Formula & System & Theory & Remark & Result \\
\hline
TiO$_2$ (anatase, 12 f.u.) with 1 of the Ti sites occupied by Zn and 1 of the O sites vacant & space group Cm, lowest-energy configuration sampled, fully relaxed at zero pressure & r²SCAN+rVV10 & not checked against measurements & mean bond length of Ti 1.928 Å; shortest bond of Ti 1.776 Å; effective coordination number of Ti 5.6; largest displacement of Ti from its ideal site 0.25 Å; mean bond length of Zn 1.985 Å; shortest bond of Zn 1.896 Å \\
bond-breaking step that turns adsorbed CH$_3$ into adsorbed CH$_2$ plus hydrogen adatom on Al/Co-terminated CoAl(110) & - & harmonic transition-state theory on RPBE//rev-vdW-DF2 & - & log10 of the forward rate constant in s⁻¹ (200 °C) 9.4; log10 of the forward rate constant in s⁻¹ (300 °C) 10.1; log10 of the forward rate constant in s⁻¹ (400 °C) 10.5; log10 of the backward rate constant in s⁻¹ (300 °C, per site at unit coverages) 8.2 \\
gaseous SiCl(OMe) & name: chloro(methoxo)silicon & ωB97M-V//ωB97X-D3(BJ) & - & change in the cation's energy on relaxing from the neutral's geometry -0.63 eV \\
bare (110) face of molybdenum & reaction Hf(NMe2)4 → C8H23HfN4* + H* (by C-H scission; Hf(NMe2)4 = tetrakis(dimethylamido)hafnium) at a full inhibitor layer of bis(dimethylamino)dimethylsilane (bound by SiMe2(NMe2)2 → SiC6H17N2* + ½ H2; 2.0 per nm²), less one molecule per cell,, 1.54 nm² of surface per supercell & optB88-vdW//r²SCAN+rVV10 & not checked against measurements; the inhibitors move aside, over an unknown barrier & reaction energy (from the separated reactants to the adsorbed products) -1.70 eV \\
amorphous InGaZnO$_4$ & O atom (of a hydroxyl; neighbours In at 2.05 Å (which has 5 O), In at 2.15 Å (6 O); H at 0.999 Å; 1.0 Å from the defect) at an O vacancy holding two H (charge +2; as one H on metal and a hydroxyl; the missing O was bonded to 3 In and 1 Zn; nearest metals Zn at 1.7 Å, In at 2.2 Å, In at 2.3 Å, In at 2.5 Å and Zn at 3.0 Å) & r2SCAN meta-GGA & not checked against measurements; a learned potential made the glass; without the cell's charged background, about 0.2 eV higher per unit of positive charge; with the core hole its sign may differ & initial-state O 1s binding-energy shift (relative to its element's mean in the defect-free film) -0.05 eV; initial-state O 1s binding-energy shift (relative to the same atom without the defect) 0.31 eV \\
(101) twinning boundary in the β polymorph of Ga$_2$O$_3$ & - & HSE06 hybrid DFT & from thin grains and few k-points, so it can be tenths of an eV off & theoretical band gap 4.04 eV; highest occupied level relative to the bulk valence band maximum 0.08 eV; lowest empty level relative to the bulk conduction band minimum -0.07 eV \\
subsurface C_i in Ru(0001) & energetically most favourable site 2.15–4.3 Å into the slab, at 1.7 C atoms per square nanometre & RPBE on rescaled rev-vdW-DF2 geometries & the same calculation in rev-vdW-DF2 missed its lab check on pure metals & absorption energy (C taken from gaseous CH4 minus 2 H2, negative if exothermic) 3.14 eV; energy relative to C on the surface 1.71 eV \\
(Ca, Si)-codoped w-GaN with Ca on 12.5% and Si on 12.5% of cation sites & fully relaxed, single Ga$_{36}$Ca$_6$Si$_6$N$_{48}$ SQS & r²SCAN+rVV10 & - & mean Born effective charge of Ga (perpendicular to c) 2.67 e; mean Born effective charge of Ga (along c) 2.78 e; mean Born effective charge of Si (perpendicular to c) 3.17 e; mean Born effective charge of Si (along c) 3.20 e; mean Born effective charge of Ca (perpendicular to c) 2.18 e; mean Born effective charge of Ca (along c) 2.20 e \\